DFT results

[LMBJ] Zn4SSe3 (Amm2): calculated E_g (direct) = 2.885 eV
[evGW0@r2SCAN] Ca₃Mg₆Sb₂PAs₃ (P31m, #157): calculated E_g (direct) = 2.537 eV
[LDA (VWN)] lutetium tantalate (LuTaO₄) (I4₁/amd, #141): calculated E_g (direct) = 4.174 eV
[r2SCAN meta-GGA] CaCu2O2 (I41/amd): calculated E_g (direct) = 1.724 eV
[HSE06+D3] hcp argon (P6₃/mmc, #194), at 1 GPa: calculated E_g (direct) = 10.43 eV; vs measured: Ar (solid, Fm-3m) at ambient pressure: band gap = 14.16 eV (4.2 K, exciton absorption series limit)
[HSE06+D3(BJ)] HfZr₂S₆ (C2/m, #12): calculated E_g (direct) = 1.785 eV
[DFT-LDA] ScGaBr6 (Fm-3m): calculated E_g (direct) = 0.187 eV
[HSE06 hybrid DFT] AgPS (Pnma), at 1.5 GPa: calculated E_g (direct) = 1.077 eV
[rMS-RPBEl] Pt₂Ge₂TeSe (P2₁, #4), +1% uniaxial strain along [010] (remark: doubtful: the gap is so narrow that the bands may be crossed or inverted): calculated E_g (direct) = 0.738 eV
[HSE06 hybrid DFT] BaYAlO₄ (I4mm, #107): calculated E_g (direct) = 4.826 eV
[DD-PBE0] C₅FeO₅ (C2/c, #15): calculated E_g (direct) = 6.906 eV
[DFT (PBEsol)] YAgSe₂ (P4̄2₁m, #113): calculated E_g (direct) = 0.937 eV